Computed values

compound, symmetry, system, theory, remark, result
methylated amorphous SiO₂ with 2.8 × 10¹⁴ Si-CH₃/cm² and 1.4 × 10¹⁴ OH/cm² (SiOCH model), -, "reaction AcOH → OAc* + H* (by O-H scission, opening one of the surface's Si-O bonds; AcOH = acetic acid), supercell area 1.45 nm², p_gas = 10 Pa", transition-state theory on optB88-vdW//r2SCAN+rVV10, "r2SCAN+rVV10 missed its lab check on sticking probabilities; a lower, reacted state exists; one patch of a glass that a learned potential made; the product can fall back, so it assumes a further step that takes 1 s; the slab may have a lower form; with estimated vibrations", "base-10 logarithm of the per-site net rate in s⁻¹ at 150 °C, assuming no competing reactions -14.6; base-10 logarithm of the per-site net rate in s⁻¹ at 250 °C, assuming no competing reactions -14.6; base-10 logarithm of the per-site net rate in s⁻¹ at 350 °C, assuming no competing reactions -14.5; base-10 logarithm of the per-site net rate in s⁻¹ at 450 °C, assuming no competing reactions -14.5"
amorphous SiBCN with 8% H, -, -, DD-PBE0 on r2SCAN+rVV10 cells, the glass is a bond-switching model, "calculated E_LUMO − E_HOMO, including tail states 4.23 eV"
amorphous ternary oxide containing gallium and zinc in a mole ratio of 1 to 2, -, "O atom (bonded to 1 Ga and 3 Zn; 3.40 Å from the defect) at interstitial H (charge -1; as a hydroxyl; nearest metals Zn at 2.3 Å, Zn at 2.4 Å, Ga at 2.6 Å, Ga at 2.6 Å and Ga at 2.9 Å)", HSE06 on r2SCAN geometries, "such values missed their lab check; a learned potential made the glass; metals trap two of the electrons, and in HSE06 such forms are almost never as stable as charge +1", NQCC C_Q for ¹⁷O 2.10 MHz
α-alumina, -, "hydrogen–gallium defect pair (Hᵢ–Ga(Al)), q = +1", r²SCAN, "such values missed their lab check, which had only other elements", "initial-state chemical shift of the aluminum 2p binding energy for one atom 2.0 Å from the centre of the defect, referenced to the perfect lattice 0.68 eV; initial-state chemical shift of the aluminum 2p binding energy for one atom 2.1 Å from the centre of the defect, referenced to the perfect lattice 0.50 eV; initial-state chemical shift of the aluminum 2p binding energy for one atom 2.7 Å from the centre of the defect, referenced to the perfect lattice 0.53 eV; initial-state chemical shift of the aluminum 2p binding energy for one atom 3.8 Å from the centre of the defect, referenced to the perfect lattice 0.37 eV"
a-InGaZnO₄ at a low density of 5.24 g/cm³, -, "In atom (bonded to 5 O at 2.08 to 2.25 Å), melt-quench model no. 7, without defects", r2SCAN with semicore states, "such values missed their lab check, which had only other elements; a learned potential made the glass", indium-115 quadrupolar coupling C_Q 239 MHz
anatase TiO₂ co-doped with 1 Er substituting for Ti and 1 interstitial H per 8 formula units, -, "most stable configuration found, fully relaxed cell, Cm symmetry, parent anatase axes a ≤ b", PBEsol on r2SCAN+rVV10 geometries, this method missed its lab check, optical dielectric constant along the a axis 5.95; ε∞ (E ∥ b) 6.24; cc component of the high-frequency dielectric tensor ε∞ 5.64
HfSiO4, I41/amd, "interstitial H, net spin 0 μB at charge +1 and 1 μB at charge 0", r2SCAN + one-dimensional multiphonon theory with HSE06 coupling, "one charge is never the lowest (negative U); the carrier changes its orbital on the way; one vibration describes it poorly; from an extrapolated curve; other routes probably dominate; such values missed their lab check badly, and real capture can be far faster", "electron-capture cross section of the +1 charge state at 300 K, direct multiphonon process 2.8e-23 cm²"
elementary step TiF₃* + * → TiF₂* + F* on Al₃Ti(110) with Al termination, -, -, RPBE//rev-vdW-DF2, -, "forward barrier Ea,fwd, referenced to the adsorbed reactant 0.58 eV"
isolated slab with 6 metal-atom layers built from bulk P21/c ZrO₂ in the (010) orientation, -, "equilibrium in-plane lattice, per-area values based on the as-cut area, adsorbate-free", HSE06 on r2SCAN+rVV10 geometries, not checked against measurements; the k-mesh can miss a band edge, two-surface average ionization energy (IE) 8.97 eV; mean of the top- and bottom-surface EAs 3.81 eV; calculated bandgap energy (counting any surface states) 5.16 eV
rock salt GaN with Mg on 12.5% of the cation sites and Si on 12.5% of the cation sites, -, "stress-free, one quasi-random Ga36Mg6Si6N48 cell", r2SCAN+rVV10, this method missed its lab check, relative energy with respect to the wurtzite phase 718.0 meV per formula unit
"splitting of an adsorbed N₂ molecule into 2 N adatoms on F-precovered Ir(111), F coverage 13.6 nm⁻²", -, surface cell area 1.03 nm², harmonic transition-state theory on r2SCAN+rVV10//rev-vdW-DF2, "the same calculation in rev-vdW-DF2 missed its lab check on clean surfaces' barriers; the barrier may be too high, as the path starts above the reactants' lowest state", "log10(kf/s⁻¹) at 200 °C -30.1; log10(kf/s⁻¹) at 300 °C -22.7; log10(kf/s⁻¹) at 400 °C -17.5; 300 °C reverse rate constant per site at unit coverages, log10(k/s⁻¹) 2.1; base-10 logarithm of the reaction probability per incident gas molecule at 300 °C, if not blocked by the layer -27.9"
monoanion [WO₂(O₂)(OH)]⁻ in water solution, -, "roughly trigonal bipyramidal, singlet, ligand bound by 2 O; ligand, in any protonation state: peroxide", B3LYP-D4/C-PCM with 12 explicit outer waters, -, "average W–O bond distance to the ligand 1.971 angstrom; mean bond length ⟨W–O_oxo⟩ 1.757 angstrom; ⟨r(W–OOH)⟩ 1.893 angstrom; H-bond count with outer waters (solute as donor) 1; hydrogen-bond number NHB (donor: outer waters, acceptor: solute) 6"